β-Si<sub>3</sub>N<sub>4</sub> by GFN1-xTB (tight binding) => total-energy difference E − E_P31c -37.51 meV per atom